Computed values

formula & system & method & remark & migration barrier at a hydrostatic volume change of -1.5% [eV] & migration barrier at a hydrostatic volume change of +1.5% [eV] & migration barrier at -2% biaxial strain in the (001) plane [eV] & migration barrier at +2% biaxial strain in the (001) plane [eV] & migration barrier at -1% strain under uniaxial stress along [100] in the most favourable orientation [eV] & migration barrier at +1% strain under uniaxial stress along [100] in the most favourable orientation [eV] \\
\hline
argutite (GeO$_{2}$) & interstitial vanadium diffusion, path: the lowest for long-range travel along one line, charge +3 & DFT (r2SCAN) & the supercell may bias an open shell's anisotropy; not checked against measurements & 0.768 & 0.724 & 0.846 & 0.693 & 0.862 & 0.837 \\